crystal & symmetry & system & theory & remark & result \\
\hline
[Ge(C$_{2}$H$_{4}$NO$_{2}$)$_{2}$(OH)$_{2}$](aq) & - & octahedral, singlet, ligand bound by 2 amine N and 2 carboxyl O; ligand, in any protonation state: glycinate & B3LYP-D4/C-PCM with no outer waters & - & shortest bond length from Ge to the ligand's carboxyl O 1.969 Å; longest bond length from Ge to the ligand's carboxyl O 1.983 Å; bond length from Ge to the ligand's amine N 2.037 Å; bond length from Ge to hydroxide 1.833 Å \\
H$_{3}$PO$_{4}$-assisted aqueous Si–N bond hydrolysis at Si(OH)$_{2}$-NH in the cyclic silicon nitride cluster model Si(OH)$_{2}$NH(SiH$_{2}$NH)$_{2}$ & - & 3 further explicit waters, etchant at 1 mol/L, associative path & ωB97M-V/C-PCM//B3LYP-D4 & this method missed its lab check; ωB97M-V's Si-N barriers are far below those from measured etch rates & Gibbs energy barrier at 25 °C (largest rise from the reactants or any minimum reached first) 49.5 kJ/mol; log10 of the Eyring rate per bond in s⁻¹ (25 °C, 1 mol/L of etchant) 4.1 \\
diamond cubic Si & - & Cr interstitial defect & HSE06 & - & distance from the Cr atom to its nearest neighbour, Si (charge +1) 2.46 Å; distance from the Cr atom to its nearest neighbour, Si (charge 0) 2.44 Å \\
non-crystalline HfO$_{2}$ & - & reaction Hf-O + H2O → Hf-OH + H-O of one molecule with one Hf-O bond, at one 1.92 Å bond picked for a low transition state and for a low product, with the attacked Hf bonded to 7 O, and the leaving O to 2 Hf at an angle of 113° to the bond & r2SCAN+rVV10 & a learned potential made the glass; other bonds change too & zero-point correction to the energy of the molecule beside the bond before it reacts (relative to the free gas and the empty glass) 0.12 eV \\
PtF$_{5}$(ads) on PtSi(011) (b < a < c setting) with outermost Si layer & - & - & r2SCAN+rVV10//rev-vdW-DF2 & the same calculation in rev-vdW-DF2 missed its lab check; some starts fell apart, so it may be short-lived & adsorption energy (negative if bound) -7.06 eV; formation energy (against Pt(s), HF(g) and H2(g)) 0.94 eV \\
Cl⁺ fragment ion production via e⁻ + MoClBr → MoBr + Cl⁺ + 2e⁻ in the gas phase & - & - & r2SCAN-D4//ωB97X-D3(BJ) & not checked against measurements & thermochemical threshold energy at 0 K 16.97 eV \\
interstitial hydrogen in an amorphous Ta$_{2}$O$_{5}$ stack between TiN(001) electrodes & - & 1.1 Å from the electrode's outer plane at interface 1, 8.6×10¹³ per cm² & PBEsol & one site in one model; the oxide holds a little charge at the Fermi level; only its sign was checked against measurements & shift of the electron barrier (positive if the effective work function rises) -0.03 eV \\
zinc-blende SiGe & F-43m & Cd on Si's site, an ordered alloy, net spin 1 μB at charge -1 and 0 μB at charge -2 & DD-r2SCAN & such values missed their lab check & vertical emission energy if radiative (electron capture at charge -1) 0.42 eV; vertical photoionization energy (electron release from charge -2) 0.63 eV; vertical emission energy if radiative (hole capture at charge -2) 0.47 eV; vertical photoionization energy (hole release from charge -1) 0.68 eV \\
pristine Mo(110) & - & N atom (bonded to 2 C, and to Mo of the surface) of intact adsorbed 1,2,4-triazole, coverage 0.89 per nm² & r2SCAN+rVV10 & - & shortest bond length N-C 1.36 Å; longest bond length N-C 1.42 Å; bond length N-Mo (to the surface) 2.12 Å; height above the adsorbate-free surface's top heavy atom 2.2 Å \\
gas-phase ion-pair formation e⁻ + Al(iPr)Cl → AlCl⁻ + iPr⁺ + e⁻ & - & - & PBE0-D3(BJ)//ωB97X-D3(BJ) & not checked against measurements & thermochemical threshold energy at 0 K 8.22 eV \\
substitutional Mo impurity at a lattice site 1.2 Å beneath the (110) surface of Cu & - & - & BEEF-vdW on rescaled rev-vdW-DF2 geometries & the same calculation in rev-vdW-DF2 missed its lab check on pure metals & substitution energy (Mo taken from solid Mo, Cu returned to solid Cu) 1.88 eV; segregation energy (from the like site 3.7 Å deep, negative if this site is favored) 0.12 eV \\
cubic BN & - & F dopant on a N site, neutral & r2SCAN & rough, as a distortion around the defect is nearly unstable & stretching force constant between F and B (the nearest B) -0.2 eV/Å²; stretching force constant between F and B (the 2nd to 4th nearest B) -1.9 eV/Å² \\
amorphous In-Ga-Zn oxide (In:Ga:Zn = 2:1:2) & - & In atom (with a share of the trapped electrons; neighbours O at 2.15, 2.15, 2.17 and 2.20 Å; nearest metal Zn at 2.73 Å; 1.88 Å from the defect) at an O vacancy (charge 0; the missing O was bonded to 1 In, 1 Ga and 2 Zn; nearest metals Zn at 1.5 Å, Ga at 1.7 Å, In at 1.9 Å, Zn at 2.6 Å and Zn at 3.6 Å) & LAK on r2SCAN geometries & such values missed their lab check, which had only other elements; a learned potential made the glass & quadrupole coupling C_Q of ¹¹⁵In -79 MHz; field-gradient asymmetry η 0.54 \\
the reaction AlH2(EtCp)* → AlH2* + (EtCp)* on Al/Ni-terminated NiAl(110) & - & - & harmonic transition-state theory on r2SCAN+rVV10//rev-vdW-DF2 & the same calculation in rev-vdW-DF2 missed its lab check on barriers; the saddle has no imaginary mode on a rigid slab; the barrier may be far too high, as the path may not begin at the reactant's lowest pose; DFT didn't follow the whole path; the saddle is mainly another motion than the bond's breaking & log10 of the forward rate constant in s⁻¹ (200 °C) 4.7; log10 of the forward rate constant in s⁻¹ (300 °C) 5.9; log10 of the forward rate constant in s⁻¹ (400 °C) 6.8; log10 of the backward rate constant in s⁻¹ (300 °C, per site at unit coverages) 9.3; log10 of the reaction probability per collision from the gas (300 °C) 0.0 \\
Sb substituting for Si at the coincidence interface of tetragonal MoSi2(110) with β-Si3N4(0001) & - & most stable site, one solute atom per 0.53 nm², matched at 3:1 surface cells, rotated by 29.9°, Si3N4 strained by 3.1% and 2.8% & r2SCAN & an idealized interface, with no sites tried inside the Si3N4 & shortest Sb-Mo distance from the solute 2.63 Å; shortest Sb-Si distance from the solute 2.73 Å; shortest Sb-N distance from the solute 3.09 Å; Bader charge of the Sb solute 0.00 e; Voronoi volume of the Sb solute 17.5 Å³ \\
α-cristobalite SiO2(101) with 4.9 single silanols per nm² & - & surface O atom (bonded to H and Si, and to Al of the adsorbate; 0.1 Å below the adsorbate-free surface's top heavy atom) beside the adsorbed product of the step O-AlMe(OiPr)* + O3 → O-AlMe(OCMe2-OOOH)* (earlier: AlMe2(OiPr) monomer binds at O-H and loses Me as CH4), coverage 0.61 per nm² & r2SCAN+rVV10 & the product may have lower forms & bond length O-H 0.97 Å; bond length O-Si 1.69 Å; bond length O-Al (to the adsorbate) 1.96 Å \\